Crystal, Space group, Case, Theory, Remark, "Hf-rich equilibrium activation enthalpy of diffusion via V_Hf, with its most stable site as the zero of energy [eV]", "Equilibrium Ea for Hf-vacancy-assisted diffusion from the ground-state site, C-rich [eV]"
cubic hafnium carbide (HfC), Fm3̄m, "Rh dissolved, rich limits from the elemental reference phases or the onset of spontaneous vacancy formation, neglecting secondary compound phases", r2SCAN, this method missed its lab check; this route is in doubt, 11.99, 10.27